First-principles data

compound; symmetry; system; functional; remark; result
GaSb; #216; lattice Ga atom given an initial recoil energy, E_recoil = 7.57 eV, single run, T = 0 K, N = 144 atoms, CN = 4 (Sb), PKA direction [0.27 -0.77 1], 48° off the PKA→Sb bond vector, impact parameter b = 1.1 Å to Ga 4.2 Å ahead; r2SCAN molecular dynamics; -; "potential energy over the perfect crystal's (at 59.82 fs) 3.35 eV; potential energy over the perfect crystal's (at 88.35 fs) 4.67 eV; potential energy over the perfect crystal's (at 135.44 fs) 5.74 eV; potential energy over the perfect crystal's (at 195.44 fs) 6.31 eV; potential energy over the perfect crystal's (at 292.94 fs) 6.00 eV; potential energy over the perfect crystal's (at 435.44 fs) 5.24 eV"
InGaAs2; -; lattice As atom given an initial recoil energy, CuAu-ordered zinc blende lattice, site with 2 Ga and 2 In neighbours, 144-atom simulation cell at 0 K, 10.9 eV recoil launched along [-1 0.89 0.53], 12° from the nearest bond direction, its line passing 0.5 Å from the Ga atom 2.4 Å in front, single trajectory; HSE06 on r2SCAN geometries; not checked against measurements; potential energy over the perfect crystal's (at the trajectory's highest frame) 8.71 eV